Calculated properties

| crystal | space group | case | theory | remark | ΔE_sub [eV] |
|---|---|---|---|---|---|
| Ta3Mo5C4N4 | Cm | B substituting for C (site 3 of 3), 1 in 8 | MS-PBEl | doubtful: it includes the strain energy of another functional's geometry | 0.5 |
| Zr₅InPb₃ | P6₃/mcm | Cd-on-In substitution (Cd_In), substituted fraction x = 1/4 | PET-OMat-S (machine-learned potential) | - | 0.3 |
| Mg₂Pd₃Si | R3̄m | Al-on-Si substitution (Al_Si), substituted fraction x = 1/4 | SCAN+rVV10 | doubtful: it includes the strain energy of another functional's geometry | -0.1 |
| Ga₄NP₂As | Cm | Si-on-P substitution (Si_P) (site 2 of 4), substituted fraction x = 1/12 | PBEsol | - | 1.6 |